[DFT (r2SCAN)] Pt4NiAg (space group P4/mmm), (110) surface, 3.9 Å film: electronic density of states near the Fermi level (within about 0.2 eV) = 1.205 states/eV per atom, spin polarization near the Fermi level = -30.62 %, maximum site-projected spin moment = 1.045 μ_B
[DFT-PBEsol] orthorhombic Ca6PdAu5 intermetallic (space group #65): B_0 = 58 GPa
[GAM] monoclinic H2V2O5(100) (space group #12), 17.9 Å film: electronic density of states near the Fermi level (within about 0.2 eV) = 0.409 states/eV per atom, spin polarization near the Fermi level = 100 %, maximum site-projected spin moment = 1.317 μ_B
[hybrid DFT (HSE06)] delta-Pd2Al3 (space group P-3m1), Ge substituting for Al (11-fold site), 1 in 27: electronic density of states near the Fermi level (within about 0.4 eV) = 0.204 states/eV per atom
[DFT (r2SCAN)] In6GaPAs6 (space group Imm2), Mg substituting for In (site 4 of 6), 1 in 12: substitutional energy = 0.22 eV
[DFT-PBEsol] tetragonal TiAu2 intermetallic (space group #139), (101) slab, 6.3 Å film: electronic density of states near the Fermi level (within about 0.2 eV) = 1.193 states/eV per atom, spin polarization near the Fermi level = 14.91 %, maximum site-projected spin moment = 0.320 μ_B
[TASK] hexagonal CdO (cadmium oxide) (space group #194), (0001) slab, 9.5 Å film: ionisation energy = 4.97 eV
[hybrid DFT (HSE06)] triclinic InGaB2As4 (space group #1), neutral missing gallium atom, 32-atom cell: theoretical maximum gap around the Fermi energy = 0.731 eV, theoretical HOMO-LUMO energy gap ΔE_HL = 0.000 eV
[r2SCAN+D3(BJ)+SOC] tetragonal Hf4CN3(110) (space group #123), 6.8 Å film (remark: doubtful): electronic density of states near the Fermi level (within about 0.2 eV) = 0.198 states/eV per atom
[HSEsol] trigonal Sc3Ag4Ge2 (scandium silver germanide) (space group #157), neutral interstitial silver, 27-atom cell: electronic density of states near the Fermi level (within about 0.4 eV) = 0.304 states/eV per atom
[PET-OMAD-S (machine-learned potential)] cubic La2RuPd intermetallic (space group #225), neutral palladium on the lanthanum site, 32-atom cell, from the pure elements: defect formation enthalpy ΔH_f = 2.01 eV
[SevenNet-0 (machine-learned potential)] monoclinic LuCo3 intermetallic (space group #12), iridium-for-cobalt substitution (site 2 of 3), 1 in 27: substitutional energy = -0.53 eV
[hybrid DFT (HSE06)] orthorhombic ScGe2 (scandium germanide) (space group #63), (001) slab, 9.4 Å film: workfunction = 4.10 eV
[DFT (r2SCAN)] tetragonal ordered In0.4Al0.6Sb(100) (space group #119), 4.5 Å film: theoretical smallest direct gap = 1.526 eV
[BEEF-vdW] tetragonal Au5Cu4Ge (gold copper germanide) (space group #123), (110) slab, 4.4 Å film: workfunction = 5.05 eV
[hybrid DFT (HSE06)] MnIr5Sn6 (space group P-31m), middle pair: electronic density of states near the Fermi level (within about 0.4 eV) = 0.362 states/eV per atom, spin polarization near the Fermi level = -4.66 %, total magnetization of the cell = 7.581 μ_B, maximum site-projected spin moment = 4.226 μ_B
[DFT (r2SCAN)] orthorhombic Ti6W3CoNi2 intermetallic (space group #65) (remark: doubtful: the cells may be in different spin or electronic states, so their differences needn't come from the stated change): cell volume per atom = 14.6 Å^3/atom
[r2SCAN+rVV10] monoclinic FeBi2F8 (iron bismuth fluoride) (space group #12): theoretical E_g = 0.93 eV
[BLYP] cubic MgCu5 intermetallic (space group #216), zinc-for-magnesium substitution, 1 in 4 (remark: doubtful: it includes the strain energy of another functional's geometry): substitutional energy = 0.77 eV
[DFT (LDA)] orthorhombic Cu2MnZrS4 (copper manganese zirconium sulfide) (space group #42), cadmium-for-copper substitution, 1 in 8: total magnetization of the cell = 0.935 μ_B, maximum site-projected spin moment = 3.842 μ_B
[DFT-PBEsol] Zn4Al3 (space group P63/m), (0001) surface, 6.9 Å film: workfunction = 4.22 eV
[DFT-PBEsol] Ag4Cu intermetallic, (0001)-oriented film, about 11 Å thick ({111} on the underlying cubic axes), with Au for the outermost Ag: electronic density of states near the Fermi level (within about 0.2 eV) = 0.293 states/eV per atom
[HISS] HfTi2VO8 (space group Immm), (001) surface, 9.9 Å film: theoretical E_g = 3.21 eV
[DFT (r2SCAN)] cubic MgZrPd2 intermetallic (space group #225): unit cell dimension a = 6.519 Å, calculated density = 7.875 g cm⁻³, mean nearest-neighbour distance = 2.823 Å, minimum atomic pair distance r_min = 2.823 Å